Simulation summary

Task: estimate the RPBE//rev-vdW-DF2 result for AlCl2F adsorbed on the Al/Ir-terminated IrAl(110) surface (remark: the same calculation in rev-vdW-DF2 missed its lab check on binding energies).
Answer: ΔG$_{ads}$ (harmonic approximation, 200 °C, 10 Pa) 0.02 eV, ΔG$_{ads}$ (harmonic approximation, 300 °C, 10 Pa) 0.29 eV and ΔG$_{ads}$ (harmonic approximation, 400 °C, 10 Pa) 0.55 eV

Task: estimate the optB88-vdW//rev-vdW-DF2 result for the reaction Rh(Cp)* → Rh(cyclo[CCHCHCHCH])* + H* on Rh(111) (remark: the same calculation in rev-vdW-DF2 missed its lab check).
Answer: activation energy from the adsorbed reactant 1.23 eV

Task: estimate the r2SCAN result for Lu-doped wurtzite GaN with Lu on 16.7% of cation sites ((0001) film at -1% biaxial strain, one quasi-random Ga40Lu8N48 cell) (remark: not checked against measurements).
Answer: thickness-mode electromechanical coupling coefficient kt² 2.8 %

Task: estimate the scalar-relativistic r²SCAN result for a single gas-phase pair of neutral Ag and Ba atoms (lowest electronic state found, the interaction energy over the bare nuclei's repulsion) (remark: not checked against measurements).
Answer: screening function φ(2.4 Å) -4.49e-05 and screening function φ(2.6 Å) -9.44e-05

Task: estimate the PBEsol result for tetragonal (P42/nmc) ZrO2 with C on 3.12% of the cation sites (stress-free, one quasi-random Zr31CO64 cell) (remark: not checked against measurements; the cell is held, and may deform if free).
Answer: orientationally averaged ε$_{∞}$ 5.50

Task: estimate the HSE06 result for a rhenium atom occupying a tin lattice site in alpha-tin monoxide (remark: an unsure finite-size correction; spin-orbit coupling matters here, and is left out; less sure for a partly filled d or f shell; a charge may not be stable; this method missed its lab check).
Answer: donor level (0/+1) above E$_{v}$ 0.09 eV and donor ionization energy (0/+1) 0.25 eV

Q: What does PBEsol give for the band of the bend of SiH bonded to three Si (4 modes per cell) at the reacting site after the step Si-H* + SiMe3(NMe2) → Si-SiMe3* + HNMe2 on H-passivated Si(110) surface with one H bonded to each top-layer Si (1.3 nm² cell) (remark: not checked against measurements; the product may have lower forms; rough, from few k-points)?
A: The infrared intensity per cell, sum of the two in-plane polarizations is 1000 km/mol.

Task: estimate the r2SCAN result for an O atom (bonded to 1 In, 1 Ga and 2 Zn; to 1 Ga and 2 Zn without the defect; 3.85 Å from the defect) at an O vacancy (charge +2; the missing O was bonded to 3 Ga; nearest metals Ga at 1.7 Å, Ga at 2.1 Å, Ga at 2.7 Å, Ga at 2.7 Å and In at 3.3 Å) in amorphous InGaZnO4 (cooled at 3 K/ps) (remark: such values missed their lab check; a learned potential made the glass; includes a lasting rearrangement of the glass).
Answer: ¹⁷O quadrupole coupling constant (C_Q) 2.74 MHz and η (EFG) 0.33

Task: estimate the r²SCAN + a Boltzmann size-effect model result for CaPd5 (P6/mmm) ((11-20) top surface, current in that plane and perpendicular to [0001], single crystal with fully diffuse surfaces) (remark: not checked against measurements; its bulk resistivity comes from a calculation that missed its lab check).
Answer: thin-film resistivity at 295 K and 5 nm thickness 34.8 μΩ·cm, thin-film resistivity at 295 K and 10 nm thickness 28.3 μΩ·cm and thin-film resistivity at 295 K and 20 nm thickness 25.0 μΩ·cm

Q: What does r²SCAN-D4//ωB97X-D3(BJ) give for electron-impact dissociative attachment of MoCl$_{4}$ gas forming MoCl$_{3}$ and Cl⁻ (remark: not checked against measurements)?
A: The thermochemical threshold at 0 K is 0.08 eV.

Task: estimate the r²SCAN-D4//ωB97X-D3(BJ) result for the gas-phase dissociative ionization e⁻ + Ru(cod)(CO) → Ru(CO)⁺ + cod + 2 e⁻ (cod: 1,5-cyclooctadiene) (remark: not checked against measurements).
Answer: thermochemical threshold at 0 K 10.72 eV

Task: estimate the RPBE//rev-vdW-DF2 result for the Ru(CH$_{2}$CHCH$_{2}$)(CH$_{2}$CCH$_{2}$)* fragmentation step giving Ru(CH$_{2}$CHCH$_{2}$)* + CH$_{2}$CCH$_{2}$* on an Ru(0001) slab (remark: this method puts whole depositions too far uphill).
Answer: reaction energy E$_{rxn}$, non-interacting separate adsorbates -0.38 eV

Task: estimate the optB88-vdW//r²SCAN+rVV10 result for tetrakis(dimethylamido)hafnium adsorbed on a full inhibitor layer of aniline (bound by aniline → C6H6N* + ½ H2; 2.6 per nm²), less one molecule per cell, on clean Mo(110) surface (1.54 nm² cell) (remark: not checked against measurements).
Answer: molecular ΔE$_{ads}$ (negative for binding) -1.15 eV

Q: What does rev-vdW-DF2 give for the direct conversion of solid Nb$_{4}$F$_{20}$ into Nb$_{4}$F$_{20}$ vapor (molecular crystal, space group C2/m, 1 formula unit per primitive cell) (remark: this method missed its lab check on differences between like compounds; probably too high, as the crystal has no thermal expansion or disorder)?
A: The sublimation entropy ΔS$_{sub}$ at 298 K and 1 bar is 292 J/(mol K).

Task: estimate the HISS result for nitrogen substituting for oxygen in amorphous indium gallium zinc oxide (In:Ga:Zn = 4:2:3) (at an O site originally bonded to In at 2.07 Å, In at 2.10 Å, In at 2.17 Å, Fermi level at the conduction band minimum, against ½N2 and ½O2) (remark: a learned potential made the glass; not checked against measurements, and a related check on crystals missed; one site in one model).
Answer: energy of formation for charge state +1 5.79 eV and energy of formation for charge state -1 4.24 eV

Q: What does rev-vdW-DF2 give for the reaction SiI2CH3* → CH3* + SiI2* on Si-terminated TiSi(210) (axes b < c < a) (remark: not checked against measurements; a bond is so stretched that an adsorbate may be little more than its pieces)?
A: The reaction energy E$_{rxn}$, non-interacting separate adsorbates is 0.50 eV.

Task: estimate the rev-vdW-DF2 result for solid Ir(C15H23Si2)(cod) (C15H23Si2 has SMILES C[Si](C)(C)c1cc([Si](C)(C)C)[c-]2ccccc12) (molecular crystal, space group P21/c, 4 formula units per primitive cell, hypothetical packing copied from the Co analogue) (remark: this method missed its lab check on differences between like compounds; this functional's sublimation energies depend on the pseudopotentials).
Answer: E$_{sub}$ (no ZPE or thermal corrections) 138.4 kJ/mol, heat of sublimation at 298 K (approximated as static energy − 2RT) 133.4 kJ/mol, crystal dissociation energy into unrelaxed monomers 145.7 kJ/mol and molecular relaxation energy (gas-phase minimum minus isolated molecule at its crystal geometry) -7.4 kJ/mol

Task: estimate the HISS result for the N dopant at the O site of amorphous Ga-Zn-O with cation ratio Ga:Zn = 1:5 (at an O site originally bonded to Ga at 1.84 Å, Zn at 1.96 Å, Zn at 2.06 Å, Zn at 2.15 Å) (remark: a learned potential made the glass; not checked against measurements, and a related check on crystals missed; a single hole may be bound too weakly; one site in one model).
Answer: U_eff 0.39 eV

Task: estimate the PBE0-D3(BJ)//ωB97X-D3(BJ) result for the gas-phase dissociation SiMe2Cl2 → SiMe2Cl + Cl (remark: not checked against measurements).
Answer: BDE(0 K) 4.83 eV

Q: What does r2SCAN give for hydrogen interstitial defect in a-In-Ga-O, In/Ga = 1/5 (charge -1, as a hydroxyl whose O is bonded to Ga at 2.02 Å, In at 2.11 Å, with the next O 1.77 Å from H) (remark: a learned potential made the glass; this method's wavenumbers just missed their lab check)?
A: The harmonic O–H bond-stretching wavenumber is 3450 cm-1, the oxygen–hydrogen bond length is 0.979 Å and the Bader atomic charge of H is 0.61 e.

Q: What does HSE06 give for Al on Ge's site in rutile GeO2 (P42/mnm) (remark: not checked against measurements)?
A: The zero-phonon energy for electron capture at a centre of charge 0 is 3.57 eV, the Franck–Condon relaxation energy on electron trapping by the 0 charge state is 1.24 eV, the mean phonon energy ħω for electron capture at q = 0 is 66 meV, the lower bound on the Huang–Rhys factor S for electron capture in charge state 0 is 18.8, the classical energy barrier to non-radiative electron capture by the defect in charge state 0 is 1.09 eV and the E$_{em}$ (radiative e⁻ capture, initial charge 0) is 2.33 eV.

Task: estimate the HSE06 result for D022-Ga$_{3}$Ti (I4/mmm) (remark: not checked against measurements).
Answer: total Fermi surface area, summed over both spins 21.2 Å⁻², average carrier speed at the Fermi level 8.21 ×10⁵ m/s and N(E$_{F}$) 0.265 states/(eV atom)

Q: What does r2SCAN give for a rhenium atom occupying a gallium lattice site in wurtzite gallium nitride (P6$_{3}$mc) (remark: the spin is unsure)?
A: The local magnetic moment on the Re atom in charge state +2, within its PAW sphere is 1.49 Bohr magnetons and the local magnetic moment on the Re atom in charge state +1, within its PAW sphere is 0.80 Bohr magnetons.

Q: What does ωB97X-D3(BJ) give for gaseous HfOF⁺ (singlet, cation of: fluorooxohafnium)?
A: The vibrational zero-point energy is 0.123 eV.